Calculated properties

PBEsol run on α-cristobalite SiO2(101) surface with 4.9 single silanol groups per nm², band of the antisymmetric C-H stretch of CH3 bonded to N (the higher in wavenumber of 2 such; 9 modes per cell) at the reacting site after the step Zn-O-H* + Hf(NMe2)4 → Zn-O-Hf(NMe2)3* + HNMe2 (earlier: ZnMe2 binds at O-H and loses Me as CH4, then H2O replaces the grafted group's Me with OH, releasing CH4), lateral cell size 1.6 nm² (remark: the product may have lower forms) finished: average length of the stretching bonds = 1.107 Å